Computed values

crystal  space group  case  functional  remark  result
monoclinic InGaZnO4 (indium gallium zinc oxide)  #10  aluminum substituting for zinc next to an indium vacancy (Al_Zn–V_In), ordered-cation cell, In site, coordination number 6 (O), d_avg = 2.19 Å, M = 1 μB (q = -1), M = 0 μB (q = -2)  r²SCAN + one-dimensional multiphonon theory with HSE06 coupling  from an extrapolated curve; near or past the s-wave limit, so it only shows fast capture; such values missed their lab check badly, and real capture can be far faster  σp(T = 300 K) for direct multiphonon capture of a hole at a defect of charge -2 8.7e-14 cm²
β-Si3N4  -  germanium substituting for silicon next to phosphorus substituting for silicon (Ge_Si–P_Si), overall spin moment 0 μB when the defect charge is -1, 1 μB when it is -2, metastable arrangement when it is -2  DD-r²SCAN + one-dimensional multiphonon theory with HSE06 coupling  it has rearranged away from the named sites; one charge is never the lowest (negative U); such values missed their lab check badly, and real capture can be far faster  σn (direct multiphonon, 300 K, q = -1) 3.9e-17 cm²